SnMoSe₄ [Cm] by SCAN+rVV10 (remark: doubtful: it includes the strain energy of another functional's geometry) => heat of formation -0.2 eV per atom
SrPdAl2 [P21/m] by GGA-PBEsol (remark: doubtful: it relaxed to a cell whose proportions differ from the given one's by over 8%) => average volume per atom 22 A^3/atom
Cu₆Fe₂SnS₈ [P4̄m2], (001) plane strained biaxially by +3% by r²SCAN (remark: not the ground state) => magnetization M 0.4 μB/atom
ErLi₂Au₃ [P4/mmm] by HSEsol (remark: not the ground state) => calculated bandgap energy 0.0 eV
BaCu₂O₂ [I4₁/amd] by mBJ => calculated minimum direct band gap 1.594 eV
Rb₂LiRhF₆ [Fm3̄m] by HSE => average electron effective mass 2.46 m_0
SnGeSi4 [P3m1] by PET-OMAD-S (machine-learned potential) => heat of formation 0.1 eV per atom
USi₃ [Pm3̄m] by GGA-PBEsol => C44 126.9 GPa, ν (Hill average) 0.197, isotropic aggregate V_P 5.905 km s⁻¹, transverse elastic wave velocity in the polycrystal 3.627 km s⁻¹, Debye temperature Θ_D from the average sound velocity 475.0 K
Pt₃Ni₄Cu [I4/mmm], at a pressure of 15 GPa by HSE => calculated bandgap energy 0.0 eV
BaMoSe₃ [Pm3̄m] by PET-OMat-S (machine-learned potential) => average volume per atom 26 A^3/atom
HgZn₅Se₂Te₄ [P3m1] by MVS => hole effective mass (harmonic mean over directions) 0.429 m_0
HfZrSbAs [P63mc] by GGA-PBEsol => average volume per atom 21 A^3/atom